## amorphous GaZnO_x (Ga/Zn = 1/5), O atom (of those within 4 Å) whose 1s level changes most at an O vacancy (charge 0)
LAK with a full core hole on r2SCAN geometries results
remark: such values missed their lab check; a learned potential made the glass; some sites include a lasting rearrangement of the glass
defect-induced shift of the O K-edge XANES centroid for the same atom (mean of 28 sites): 0.03 eV
shift in the center of gravity of the O K-edge absorption spectrum relative to the same atom in the defect-free structure, lowest value among 28 sites: -0.28 eV
O K-edge absorption centroid shift relative to the same atom without the defect, maximum over 28 sites: 0.33 eV
1σ scatter of the O K-edge XAS center-of-gravity shift over 28 sites: 0.15 eV
O K-edge absorption centroid shift relative to the same atom without the defect, averaged over the 8 sites coordinated by 1 Ga and 2 Zn: 0.10 eV
O K-edge absorption centroid shift relative to the same atom without the defect, averaged over the 6 sites coordinated by 1 Ga and 3 Zn: -0.11 eV